Simulation summary

Compound & Symmetry & Case & Method & Result \\
\hline
CGe$_{3}$Sn$_{2}$ & Cm & neutral C monovacancy (V$_{C}$), 30 atoms/cell & r²SCAN+rVV10 & density of states N(E) averaged over approximately E$_{F}$ ± 0.4 eV 0.235 states/eV per atom \\
AuMgSb & I-4m2 & -2% biaxial strain in the (001) plane & GGA-PBEsol & density of states N(E) averaged over approximately E$_{F}$ ± 0.4 eV 0.179 states/eV per atom \\
HfSe$_{2}$SnTe$_{2}$ & P3m1 & substitutional Sb on the Te site (Sb$_{Te}$) (next to 3 Hf), substituted fraction x = 1/8 & rev-vdW-DF2 & density of states N(E) averaged over approximately E$_{F}$ ± 0.4 eV 0.408 states/eV per atom \\
Hf2Ni2SiGe3 & Pm & - & r²SCAN & density of states N(E) averaged over approximately E$_{F}$ ± 0.4 eV 0.274 states/eV per atom; mixing energy relative to HfNiSi$_{2}$ and HfNiGe$_{2}$ in the Cmcm structure 8.266 meV/atom \\
Cr$_{3}$Mn$_{2}$V$_{3}$ & Pmmm & - & r²SCAN & density of states N(E) averaged over approximately E$_{F}$ ± 0.4 eV 0.550 states/eV per atom \\
In$_{2}$Ru & P4/mmm & neutral In monovacancy (V$_{In}$), 24 atoms/cell & r²SCAN+D3(BJ) & density of states N(E) averaged over approximately E$_{F}$ ± 0.4 eV 0.506 states/eV per atom \\
Ir$_{2}$Pt$_{2}$Rh$_{3}$ & P-1 & - & HSE & density of states N(E) averaged over approximately E$_{F}$ ± 0.4 eV 0.931 states/eV per atom \\
MgRh2NiC & P4/mmm & Ag substituting for Rh, 1 in 12 & GGA-PBEsol & density of states N(E) averaged over approximately E$_{F}$ ± 0.4 eV 0.415 states/eV per atom \\
HfNiPtZn & I-4m2 & substitutional Zr on the Hf site (Zr$_{Hf}$), substituted fraction x = 1/8 & HSE & density of states N(E) averaged over approximately E$_{F}$ ± 0.4 eV 0.300 states/eV per atom \\
Ag$_{2}$Al$_{7}$La$_{2}$Sr & C2/m & - & HSE & density of states N(E) averaged over approximately E$_{F}$ ± 0.4 eV 0.369 states/eV per atom \\
PtIn6 & P4/mmm & - & LDA & density of states N(E) averaged over approximately E$_{F}$ ± 0.4 eV 0.478 states/eV per atom \\
Au$_{3}$Ca$_{3}$Mg$_{2}$ & P6$_{3}$/mcm & neutral Au monovacancy (V$_{Au}$), 32 atoms/cell & r²SCAN & density of states N(E) averaged over approximately E$_{F}$ ± 0.4 eV 0.529 states/eV per atom \\
PtSSe & P-3m1 & neutral Se antisite on the S site (Se$_{S}$), 24 atoms/cell & rev-vdW-DF2 & density of states N(E) averaged over approximately E$_{F}$ ± 0.4 eV 0.246 states/eV per atom \\
Sb$_{3}$Sn & Pmm2 & - & r²SCAN+SOC & density of states N(E) averaged over approximately E$_{F}$ ± 0.4 eV 0.411 states/eV per atom \\
AgTi$_{2}$ & I4/mmm & substitutional Ga on the Ti site (Ga$_{Ti}$), substituted fraction x = 1/18 & HSE & density of states N(E) averaged over approximately E$_{F}$ ± 0.4 eV 0.430 states/eV per atom \\
Y8AsP3Te4 & R-3m & Sc substituting for Y (next to 1 As, 2 P and 3 Te), 1 in 16 & HSE & density of states N(E) averaged over approximately E$_{F}$ ± 0.4 eV 0.307 states/eV per atom \\